Calculated properties

Compound & System & Method & Remark & Result \\
\hline
gallium dangling bond back-bonded to three N atoms with an O atom added, near the interface of SiO$_2$ on the polar faces of Al$_{0.25}$Ga$_{0.75}$N & in Al$_{0.25}$Ga$_{0.75}$N, 0.6 Å from the metal-polar Al$_{0.25}$Ga$_{0.75}$N(0001)/SiO$_2$ interface (no. 1) & HSE06 & one site in one model; the site was built around H, so may be tight; a lower structure may be missing; the passivant also bonds to other atoms; not checked against measurements & oxygen binding energy (positive when bound, relative to the free atom) for a charge-conserving reaction at q = 0 4.04 eV; oxygen binding energy (positive when bound, relative to the free atom) for a charge-conserving reaction at q = -1 6.75 eV; O removal energy referenced to the free atom at E$_F$ = (E$_c$ + E$_v$)/2 of Al$_{0.25}$Ga$_{0.75}$N (positive if bound) 3.65 eV; energy cost of removing the bound O as a free atom with E$_F$ at the conduction band edge of Al$_{0.25}$Ga$_{0.75}$N 6.73 eV \\
nitrogen-vacancy–oxygen complex near the interface of Si$_3$N$_4$-capped polar Al$_{0.25}$Ga$_{0.75}$N & in Al$_{0.25}$Ga$_{0.75}$N, 1.4 Å from the metal-polar Al$_{0.25}$Ga$_{0.75}$N(0001)/Si$_3$N$_4$ interface (no. 1) & HSE06 & one site in one model; not checked against measurements & oxygen binding energy (positive when bound, relative to the free atom) for a charge-conserving reaction at q = +1 7.77 eV; oxygen binding energy (positive when bound, relative to the free atom) for a charge-conserving reaction at q = -1 6.45 eV; energy cost of removing the bound O as a free atom with the Fermi energy at the valence band edge E$_v$ of Al$_{0.25}$Ga$_{0.75}$N 6.47 eV; O removal energy referenced to the free atom at E$_F$ = (E$_c$ + E$_v$)/2 of Al$_{0.25}$Ga$_{0.75}$N (positive if bound) 7.77 eV; energy cost of removing the bound O as a free atom with E$_F$ at the conduction band edge of Al$_{0.25}$Ga$_{0.75}$N 7.07 eV \\
V_N–O complex near the SiO$_2$/GaN(1-100) interface & z = 0.5 Å into GaN, with z = 0 at interface 1 & HSE06 & one site in one model; includes a wider rearrangement of the stack; not checked against measurements & oxygen binding energy (positive when bound, relative to the free atom) for a charge-conserving reaction at q = +1 7.27 eV \\